Calculated properties

| Formula | Symmetry | Theory | Computed smallest valence-to-conduction band gap at the same k-point [eV] | Hole eff. mass (directional harmonic avg.) [m_0] |
|---|---|---|---|---|
| CuAuZnSiSe4 | I-4, #82 | hybrid DFT (HSE06) | 1.425 | 0.291 |